Calculated properties

formula; symmetry; method; net moment [μB per atom]
Pb3Cu4Ge; I4/mmm; r2SCAN; 0.0
CsTl2CuTiTe4; P212121; PBEsol; 0.0
Cd7Nb6Ta; Amm2; r2SCAN; 0.0
MnO2; Pa-3; r²SCAN+U; 0.0
YRe2AlC; Cmcm; r2SCAN; 0.0
C; Immm; r²SCAN+rVV10; 0.0
Ga3ZnNa2F12; P-1; r2SCAN; 0.0
Ga2ZnLi2O5; Cmc2_1; HSE06; 0.0
WB2S4; R-3m; r²SCAN+rVV10; 0.0
NbTa3ZrN6; P6_322; r2SCAN; 0.0
Mo3InSe6; P-62m; r2SCAN; 0.0
MgH2; Cmce; r2SCAN; 0.0